Simulation summary

film of Zn(0001) on TaC(110) | r2SCAN+rVV10 | work of separation 2.66 J/m² | work of adhesion (at most twice the metal's surface energy) 1.15 J/m² | contact angle 0 degrees | spacing 2.12 Å
I-42d CuInSe2(110) on Fm-3m K2S(110), fit 2 | r2SCAN+rVV10 | work of separation 0.691 J/m² | shortest distance across 2.19 Å | interface dipole 2.05 eV
cubic SrCl2(111)/rhombohedral RbLaO2(0001) junction | r2SCAN+rVV10 with HSE06 band edges | valence offset (film less substrate) -5.51 eV | conduction offset (film less substrate) -3.61 eV
WTeS on PtTeSe | HSE06 with r2SCAN's spin-orbit shift | calculated lower sheet's gap 1.13 eV | calculated upper sheet's gap 1.65 eV
cubic AlAs(110) covered by monoclinic Ga2O3(100) | r2SCAN+rVV10 | work of separation 0.674 J/m² | shortest distance across 1.85 Å | interface dipole -0.571 eV
hexagonal WC(11-20) covered by hexagonal Nb5N6(10-12) | r2SCAN+rVV10 | work of separation 3.24 J/m² | shortest distance across 2.04 Å | contact potential -1.32 eV
monoclinic Ga2Se3(010) covered by rutile-type RuO2(100) | r2SCAN+rVV10 | shortest distance across 1.85 Å | interface dipole 0.535 eV
cubic antiperovskite Sr3BiN(110)/trigonal SiO2(10-10) junction | r2SCAN+rVV10 with HSE06 band edges | valence offset (film less substrate) 5.79 eV | conduction offset (film less substrate) -1.35 eV
Ca5Ge3/SiGe(100) Schottky contact | r2SCAN with HSE06 band edges | electron barrier 0.518 eV | hole barrier 0.517 eV
chalcopyrite CdP2Sn in I-42d, carriers: holes | HSE06 | hole mass in HSE06, in the lightest direction 0.34 mₑ | hole mass in HSE06, in the heaviest direction 0.52 mₑ | assured density-of-states mass of the holes in HSE06 0.44 mₑ | complexity factor of the holes in HSE06 1.0 | assured complexity factor of the holes in HSE06 1.0 | least vertical distance from the holes' band to the next, near its edge, in HSE06 0.06 eV
ML antimonene on a Pt(111) electrode | r2SCAN+rVV10 with HSE06 band edges (remark: this method failed a lab check: a barrier's change between two contacts, against spectra) | electron barrier 0.961 eV | hole barrier 0.509 eV
fcc Cu(110) covered by body-centered cubic Na(110) | r2SCAN+rVV10 | work of separation 1.51 J/m² | shortest distance across 2.76 Å | contact potential -1.57 eV
AlW on amorphous ZrO2 | r2SCAN with HSE06 band edges (remark: a learned potential made the glass; doubtful) | hole barrier 4.28 eV
rhombohedral KHoS2(10-14) covered by hexagonal Hf2S(0001), fit 4 | r2SCAN+rVV10 (remark: this method failed a lab check: work of separation) | work of separation 1.23 J/m²
β-AlGaO3/β-Al0.5In0.25Ga1.25O3 (substrate: β-Ga2O3(001)) | a dielectric-dependent hybrid+SOC (remark: this method failed a lab check: barrier for holes) | hole barrier from the first layer into the second -0.165 eV
Fm-3m Cu(111) on Im-3m Ta(110) | r2SCAN+rVV10 | work of separation 4.13 J/m² | shortest distance across 2.50 Å | contact potential -0.0640 eV
orthorhombic CaSO4(100)/tetragonal NbO2(100) junction | r2SCAN+rVV10 with HSE06 band edges | valence offset (film less substrate) -3.95 eV | conduction offset (film less substrate) 2.75 eV
orthorhombic YAlO3(110) covered by rhombohedral MgAl2Se4(0001) | r2SCAN+rVV10 | work of separation 0.322 J/m² | shortest distance across 3.04 Å | interface dipole -0.171 eV
Fm-3m Cu(111) on F-43m BeSe(111)A, fit 3 | r2SCAN+rVV10 (remark: this method failed a lab check: work of separation) | work of separation 1.00 J/m²
tetragonal TiAlN2(001) [rock salt (100)] covered by orthorhombic SrSn(010) | r2SCAN+rVV10 | work of separation 0.840 J/m² | shortest distance across 2.78 Å | contact potential 0.407 eV
P4/nmm PrOI(001) on R-3m RbNdS2(10-11), fit 2 | r2SCAN+rVV10 | work of separation 0.166 J/m² | shortest distance across 3.50 Å | interface dipole 0.409 eV
tetragonal BaS3(001) covered by orthorhombic GeAsSe(001) | r2SCAN+rVV10 | work of separation 0.192 J/m² | shortest distance across 3.36 Å | interface dipole 0.00694 eV
orthorhombic Ba2ZnAs2(010)/cubic antiperovskite Ca3PN(100) junction, fit 2 | r2SCAN+rVV10 with HSE06 band edges | valence offset (film less substrate) -0.352 eV | conduction offset (film less substrate) -0.854 eV
cubic SrTiO3(100)/orthorhombic Sr2Ta2O7(010) junction, fit 2 | r2SCAN+rVV10 with HSE06 band edges | valence offset (film less substrate) 1.02 eV | conduction offset (film less substrate) 0.00110 eV
trigonal ZrS2(0001) covered by orthorhombic MgSiN2(100) | r2SCAN+rVV10 | work of separation 0.603 J/m² | shortest distance across 1.73 Å | interface dipole -0.775 eV
Pm-3m NbIr3(110) on P21/m Ta2Se3(10-1) | r2SCAN+rVV10 | work of separation 2.00 J/m² | shortest distance across 2.35 Å | contact potential -0.00293 eV
orthorhombic CsS(101) covered by cubic VN(100) | r2SCAN+rVV10 (remark: this method failed a lab check: work of separation) | work of separation 0.510 J/m²
Im-3m Cs(110) on C2/c Bi2Se3O10(110) | r2SCAN+rVV10 (remark: this method failed a lab check: work of separation) | work of separation 1.13 J/m²
tetragonal Sr2TiO4(001)/cubic GaAs(110) junction | r2SCAN+rVV10 with HSE06 band edges | valence offset (film less substrate) -2.64 eV | conduction offset (film less substrate) -0.409 eV
film of Pb(111) on TiO2-terminated BaTiO3(001) | r2SCAN+rVV10 | spacing 2.73 Å
I41/amd LuVO4(110) on P42/mnm SnO2(100), fit 2 | r2SCAN+rVV10 with HSE06 band edges | valence offset (film less substrate) -0.354 eV | conduction offset (film less substrate) 1.21 eV
monoclinic AlGa3N4(010) [wurtzite (11-20)] covered by cubic CdF2(111) | r2SCAN+rVV10 | work of separation 1.55 J/m² | shortest distance across 1.74 Å | interface dipole 0.145 eV